First-principles data

Within r2SCAN, Bi2MnZr6 [P-62m] is found to have a formation energy of -0.34 eV per atom.
Within HSE06 with spin-orbit coupling, Bi2GeTe4 [R-3m] is found to have a SOC-included electronic gap at the HSE06 level of 0.08 eV and an E_inv (HSE06, negative for inverted bands) of 0.08 eV.
Fe2LiO4Rb [P2_1] was studied in r2SCAN, where its formation energy equals -1.81 eV per atom.
CrF3Na perovskite was studied in r2SCAN+rVV10, where its mass per unit volume equals 3.52 g/cm^3, its E_compound − E_competing phases equals 89 meV/atom and its cohesive energy per atom equals 4.34 eV per atom.
Within r2SCAN+D4, BrH3N [Cm] is found to have a net magnetic moment μ of 0.00 μB/atom.
Within r2SCAN+rVV10, RbFe2Br2F5 [I4/mmm] is found to have a volume per atom of 18.1 Å3/atom.
AlCl7Pb2 [P31m] was studied in r2SCAN+rVV10, where its formation energy equals -1.53 eV per atom.
Within r2SCAN, Li7N2Ni [R-3m] is found to have a net magnetic moment μ of 0.00 μB/atom.